formula, space group, system, functional, remark, result
bare α-Al2O3(0001), -, "ligand transfer O* + TiF4 → O-TiF3* + F*, which hands F to a top Al atom (originally bonded to 3 O), 1.37 nm² cell", r2SCAN+rVV10, not checked against measurements, adsorption energy before reaction (negative if bound) -4.55 eV; reaction energy (from the separated reactants to the product) -4.54 eV
a-In-Ga-O (cation ratio In:Ga = 1:2), -, "O atom (bonded to 2 Ga; to 1 In and 2 Ga without the defect; 3.71 Å from the defect) at an O vacancy holding two H (charge 0; as two H on metals; the missing O was bonded to 2 In and 1 Ga; nearest metals Ga at 1.9 Å, Ga at 2.7 Å, In at 2.9 Å, Ga at 3.2 Å and In at 3.3 Å)", HSE06 on r2SCAN geometries, such values missed their lab check; a learned potential made the glass, quadrupole coupling C_Q of ¹⁷O 4.09 MHz
protolytic elimination of HCl from Ni(NH2)Cl + NH3 to form Ni(NH2)2 in the gas phase, -, -, PBE0-D3(BJ)//ωB97X-D3(BJ), the same calculation in ωB97M-V missed its lab check on transition metals' reaction enthalpies, reaction enthalpy at 298 K 103.8 kJ/mol
ScF3(100) at its fivefold site, -, "reaction Sc* + 3 F* + 2 THF(g) → Sc vacancy + ScF3(THF)2(g) at a top Sc atom (originally bonded to 5 F), surface unit cell of 1.62 nm²", r2SCAN+rVV10, not checked against measurements; includes a rearrangement of the surface; the vacancy's form may be peculiar to r2SCAN+rVV10, overall reaction energy per atom removed 2.86 eV
a single Ni adatom at an A step (with a square microfacet) of Ag(111), -, -, transition-state theory on PBEsol with r2SCAN+rVV10's prefactor, "the same calculation in r2SCAN+rVV10 missed its lab check on barriers; functionals disagree on its spin; the prefactor is assumed, and may be tenfold off", rate per path of descending the step by exchange (25 °C) 6.5e+08 s⁻¹; rate per path of descending the step by exchange (100 °C) 3.3e+09 s⁻¹; rate per path of descending the step by exchange (250 °C) 2.1e+10 s⁻¹; rate per path of descending the step by exchange (400 °C) 5.8e+10 s⁻¹
monoclinic zirconia, #14, "point defect Ru_Zr, charge -1, spin 1/2, about C1 symmetry, nucleus: O with 3 Zr at 2.13 to 2.28 Å and 1 Ru at 2.23 Å, 2.23 Å from the atom with the most spin", HSE06, -, isotropic ¹⁷O hyperfine coupling a -5.01 MHz; axial ¹⁷O hyperfine coupling b (A∥ = a + 2b) -2.05 MHz; quadrupole coupling eQVzz/h of ¹⁷O -2.07 MHz; field-gradient asymmetry η 0.42; net spin on the atom (in its Voronoi cell) 0.010 electrons; net s spin on the atom (in its PAW sphere) 0.001 electrons
α-cristobalite SiO2(101) with a single-silanol surface concentration of 4.9 × 10¹⁴ cm⁻², -, "reaction Ge-O-H* + SiH3(NiPr2) → Ge-O-SiH3* + HNiPr2 (next cycle's ligand exchange; following O-H* + GeCl4 → O-GeCl3* + HCl and then O-GeCl3* + H2O → O-GeCl2(OH)* + HCl and then O-GeCl2(OH)* + H2O → O-GeCl(OH)2* + HCl and then O-GeCl(OH)2* + H2O → O-Ge(OH)3* + HCl; the grafted Ge is bonded to one O of the surface), 1.63 nm² surface cell", HSE06-D3(BJ)//r2SCAN+rVV10, r2SCAN+rVV10 missed its lab check on barriers; a higher saddle may lie on the way; the saddle covers only a later part of the step, "activation barrier (largest rise from a minimum to a saddle) 0.29 eV; transition-state energy (relative to the separated reactants) -0.64 eV; overall barrier (largest rise from any state to a later one, desorption included) 0.67 eV"
orthorhombic titanium disilicide (TiSi2), #63, "iridium diffusion by exchange with a vacancy, replacing silicon, paired with a silicon vacancy, axes a < c < b, rich limits from the pure elements or spontaneous vacancy formation, competing compounds not considered", RPBE on r2SCAN geometries, the same calculation in r2SCAN missed its lab check; diffusion in real samples may be far faster, activation energy of diffusion with equilibrium vacancies (Ti-rich) 1.38 eV; activation energy of diffusion with equilibrium vacancies (Si-rich) 2.07 eV